Within DFT-HSE06, NiSnO2(OH)2 [Pc] is found to have a calculated least direct gap of 3.73 eV. the cesium strontium uranium oxide Cs2Sr2U2O9 [P-3m1] was studied in DFT-r2SCAN, where its calculated least direct gap equals 2.21 eV and its calculated band gap with spin-orbit coupling equals 1.63 eV. the lanthanum manganese chromium oxide LaMn3Cr4O12 [Im-3] was studied in DFT-HSE06, where its calculated least direct gap equals 3.44 eV and its density equals 5.81 g/cm³. Within DFT-r2SCAN, K4Fe(CN)5 [Cm] is found to have a calculated least direct gap of 1.13 eV. Ba5O4S [I4/m] was studied in r2SCAN+rVV10, where its calculated least direct gap equals 2.36 eV. Within DFT-HSE06, IrSe2Br [P2_1/c] is found to have a calculated least direct gap of 2.00 eV. Rb2P3 [Fmmm] was studied in DFT-HSE06, where its calculated least direct gap equals 1.35 eV. NaLi(BF4)2 [C2/m] was studied in r2SCAN0, where its calculated least direct gap equals 12.05 eV, its density equals 2.55 g/cm³ and its energy above competing phases equals 1 meV/atom. the calcium indium phosphide CaIn2P2 [P6_3/mmc] was studied in HSEsol, where its calculated least direct gap equals 1.36 eV, its density equals 4.58 g/cm³ and its energy above competing phases equals -59 meV/atom. the zinc indium tin nitride ZnInSnN3 [Cm] was studied in r2SCANh, where its calculated least direct gap equals 0.64 eV and its density equals 6.71 g/cm³. the manganese vanadium oxide MnV2O7 [P2_1/m] was studied in r2SCAN+U, where its calculated least direct gap equals 1.67 eV. Within DFT-HSE06, AlAsO4 [C222_1] is found to have a calculated least direct gap of 6.22 eV. Within DFT-HSE06, the barium lead fluoride BaPb2F6 [P3] is found to have a calculated least direct gap of 5.49 eV. Within r2SCAN+U, MnFeAsO6 [P-42_1m] is found to have a calculated least direct gap of 1.12 eV. Within DFT-r2SCAN, the sodium lutetium ruthenium oxide NaLu2RuO6 [P2_1/c] is found to have a calculated least direct gap of 1.55 eV. Li4Ag2Sb4S9 [C2/m] was studied in DFT-r2SCAN, where its calculated least direct gap equals 0.60 eV.